Computed values

At the r2SCAN+rVV10 level, SrAgMnTe3 (P21/m) shows a magnitude of the spin contribution to the manganese magnetic moment in the presence of SOC of 4.20 Bohr magnetons and a total spin magnetic moment with spin-orbit coupling of 4.10 μB per formula unit.